Simulation summary

PBE gives ordered HgSe$_{0.75}$S$_{0.25}$ (space group P-43m) an energy of mixing from HgS and HgSe in the F-43m structure of 3.585 meV/atom.

Stillinger-Weber (force field) gives ordered HgSe$_{0.5}$S$_{0.5}$ (space group P-4m2) an energy of mixing from HgS and HgSe in the F-43m structure of 3.658 meV/atom.